{"compound": "N diffusion along the Σ5 (310)[001] symmetric tilt grain boundary in bcc Mo", "method": "RPBE", "remark": "the same calculation in r2SCAN missed its lab check", "E_seg relative to the most stable bulk Mo site (negative = bound) [eV]": -1.70}